Simulation summary

Compound & Space group & System & Method & Density of states within about 0.2 eV of the Fermi level [states/eV per atom] & Spin polarisation near the Fermi level [%] & Largest spin moment on one atom [μB] \\
\hline
RhPtNiGa & F$\bar{4}$3m, cubic & (110) surface plane, film thickness 8.4 Å & GGA-PBEsol & 1.137 & -54.31 & 0.654 \\